First-principles data

Formula  Symmetry  System  Functional  Result
SiGe  P63mc  on the lattice of SiSn  DFT (PBE)  Hill-averaged shear modulus G$_{H}$ 36.36 GPa; E$_{VRH}$ 64.13 GPa; elastic stiffness constant C$_{11}$ 69.44 GPa; elastic stiffness constant C$_{12}$ -6.71 GPa; elastic stiffness constant C$_{13}$ -11.15 GPa; elastic stiffness constant C$_{33}$ 74.76 GPa
ordered AlP$_{0.5}$As$_{0.5}$  R3m  -  PBE+D4  polycrystalline transverse sound velocity 3.820 km s⁻¹; θ$_{D}$ from the mean sound velocity 454.5 K
Cd2SSe  C2  -  DFT (PBEsol)  E$_{f}$ -0.59 eV per atom
ordered In$_{0.25}$Ga$_{0.5}$Al$_{0.25}$P  Pm  uniaxially strained by +2% along [001], zero transverse strain  HSE06@PBE  calculated minimum vertical band gap 1.893 eV